Simulation summary

Calculations on SrCaZnP2 [Cmc21, #36] (-3% (001) biaxial strain) with r2SCAN yield a calculated smallest direct gap of 1.376 eV. With r²SCANh, we obtain for Sn3HfS3Se5 [P3m1, #156] (+2% (0001) biaxial strain) a calculated smallest direct gap of 1.933 eV and an optical transition energy (median) of 5.397 eV. Calculations on PdSe6Br2 [P-1, #2] with rev-vdW-DF2 yield a calculated smallest direct gap of 0.630 eV. With HSE06, we obtain for Y3FeInS7 [P63] a calculated smallest direct gap of 3.140 eV. With GW (G₀W₀@HSE06), we obtain for Pb5ZnSe6 [C2/m, #12] (+3% [001] uniaxial strain, lateral dimensions fixed) a calculated smallest direct gap of 1.168 eV. Calculations on C6H4S4 [P21/c, #14] (at 4.5 gigapascals) with LDA yield a calculated smallest direct gap of 0.813 eV. With PBEsol, we obtain for MgHCl [P63/mmc] (+1.5% biaxial strain in the (11-20) plane) a calculated smallest direct gap of 2.799 eV. Calculations on Sn2H2Cl4 [P21/c, #14] ((001) biaxial strain, ε∥ = +2%, ε⊥ = 0) with PBE0 yield a calculated smallest direct gap of 5.134 eV. Calculations on ScAgV2O7 [C2, #5] with HSE06 yield a calculated smallest direct gap of 3.706 eV. Calculations on Mg2Hg3ZnS6 [P3m1, #156] (at 2 gigapascals) with r²SCAN0 yield a calculated smallest direct gap of 2.433 eV. Calculations on SrCaCu4O6 [P21/m, #11] with r²SCAN+rVV10 (remark: doubtful: the gap is so narrow that the bands may be crossed or inverted) yield a calculated smallest direct gap of 0.168 eV. With TASK, we obtain for Cs2KHSe2O8 [C2/m] a calculated smallest direct gap of 6.256 eV.